Calculations on Ge+Ti co-substituted ZrO2 with the tetragonal P42/nmc structure (cation-site fractions: 3.12% Ge, 3.12% Ti) (no applied stress, one SQS realization with cell contents Zr30GeTiO64) with PBEsol (remark: not checked against measurements; the cell is held, and may deform if free) yield a mean optical dielectric constant of 5.59.
With one-shot HSE06 on r²SCAN+rVV10 orbitals and geometries, we obtain for a freestanding Hf0.5Zr0.5O2 membrane with (101) faces and 8 cation layers, derived from the polar oIII polymorph (Pca2_1) (polarization along the c axis, alternating Hf/Zr layers, coverage of 3 H2O per 37 Å² on each surface) (remark: this method missed its lab check; it may have no barrier to the lower form; sensitive to the arrangement of H; only metastable; the k-mesh can miss a band edge) an E_vac − E_VBM(bulk) at the positive polar surface of 5.36 eV and a bulk-referenced ionization potential of the negatively polarized surface of 8.21 eV.
Calculations on atomic C adsorbed on Rh(111) precovered with 5.0 CH3C per nm² (1.01 nm² cell) with RPBE//rev-vdW-DF2 (remark: the same calculation in rev-vdW-DF2 missed its lab check on clean surfaces) yield a reaction energy of formation from gaseous CH4 and gaseous H2 of 1.96 eV and a shift in adsorption energy vs. the clean surface (positive if weaker) of 0.20 eV.
With HSE06, we obtain for Sb replacing B in cubic BAs [F-43m, cubic] (charge state +2) (remark: from a small supercell, whose images affect the defect strongly) a Sb self-force constant (same in all directions) of 20.8 eV/Å².
With r2SCAN, we obtain for Al substituting for Cu at the metastable Σ5 (310)[001] symmetric tilt grain boundary in θ-CuAl2 (0.91 nm² per antisite atom) (remark: not checked against measurements) a Rice-Wang embrittlement energy per antisite atom, negative if embrittling, antisite atom at the most stable site of either fracture surface of -0.75 eV, a change in the work of separation per unit area, antisite atom at its most stable site on either fracture surface of -0.13 J/m² and a free-surface segregation energy of an antisite atom in CuAl2, segregated to its energetically preferred site on either fracture surface (negative if bound) of -1.01 eV.
Calculations on the aqueous cleavage of the Si-C bond of SiF-CH2 at a corner of the cage Si4(CH2)6, whose other corners bear H (a cluster model of SiC) by HF (1 M etchant, 3 more waters treated explicitly, associative channel) with ωB97M-V/SMD//B3LYP-D4 (remark: this method missed its lab check) yield a free energy of activation ΔG_act (25 °C, max. rise from reactants or any prior minimum) of 175.0 kJ mol⁻¹, a log10 of the pseudo-first-order Eyring rate constant per bond in s⁻¹ at 25 °C and 1 mol/L etchant of -17.9 and a log_10 of the second-order transition-state theory rate constant per bond in M⁻¹ s⁻¹ (25 °C, dilute limit) of -17.9.
With a collision-limit estimate on ωB97M-V//PBE0-D3(BJ), we obtain for the gas-phase reaction LaCl2(OtBu) → LaCl2 + OtBu (remark: not checked against measurements) a maximum possible log10 k∞ at 200 °C, k∞ in s⁻¹ of -37.1, a maximum possible log10 k∞ at 300 °C, k∞ in s⁻¹ of -27.3 and a maximum possible log10 k∞ at 400 °C, k∞ in s⁻¹ of -20.4.
With HSE06, we obtain for a complex of a substitutional N dopant and H in an interstitial position in C [Fd-3m, cubic] (charge +1, spin 1/2, about C3v symmetry, nucleus: N with 1 H at 1.07 Å and 3 C at 1.49 Å, part of the defect, 2.27 Å from the atom with the most spin) a ¹⁴N HFC principal value A_ii (lowest in magnitude) of 41.7 MHz, a ¹⁴N principal hyperfine coupling constant (middle by magnitude) of 41.7 MHz, a principal ¹⁴N hyperfine coupling constant of largest magnitude of 89.5 MHz and a core-polarization correction to the ¹⁴N Fermi-contact hyperfine coupling of -16.0 MHz.
Calculations on SiI* → I* + Si* on Si-terminated tetragonal MoSi2(112) with r²SCAN+rVV10//rev-vdW-DF2 (remark: the same calculation in rev-vdW-DF2 missed its lab check; the surface itself rearranges) yield an E_a from the adsorbed reactant of 0.11 eV.
Calculations on a Zn atom (with a share of the trapped electrons; neighbours O at 1.96, 2.05 and 2.07 Å; nearest metal In at 2.67 Å; 2.99 Å from the defect) at interstitial H (charge -1; as a hydroxyl; nearest metals Ga at 2.4 Å, Zn at 2.6 Å, In at 2.9 Å, Zn at 3.0 Å and Zn at 3.0 Å) in amorphous mixed oxide of indium, gallium and zinc in the atomic proportions 1:3:2 with LAK ΔSCF on r²SCAN geometries (remark: not checked against measurements; a learned potential made the glass; metals trap two of the electrons, and in HSE06 such forms are almost never as stable as charge +1; includes a lasting rearrangement of the glass; without the cell's charged background, about 0.2 eV higher per unit of positive charge) yield a Zn 2p binding energy relative to the average for zinc in the defect-free film of 0.13 eV.
With r²SCAN+rVV10, we obtain for a surface Al atom (bonded to 6 Al, and to Cl of the adsorbate; 0.6 Å above the adsorbate-free surface's top heavy atom; one of 2 alike) beside the adsorbed product of the step MoCl4* → MoCl3* + Cl* (earlier: MoCl5 dissociates at its bond to Cl) on adsorbate-free Al(111) (0.91 nm⁻² coverage) (remark: the product may have lower forms) a smallest bond length d(Al–Al) of 2.64 Å, a largest bond length d(Al–Al) of 2.87 Å and an Al–Cl bond length to the adsorbate of 2.34 Å.
With PBEsol, we obtain for a single Co adatom on bare AlN(10-10) (remark: the same calculation in r2SCAN+rVV10 missed its lab check on barriers; assumes that the spin changes freely along the path; functionals disagree on its spin) a minimum activation energy for surface diffusion by hopping of 0.669 eV and an activation energy for adatom hopping in the second easiest direction of 1.740 eV.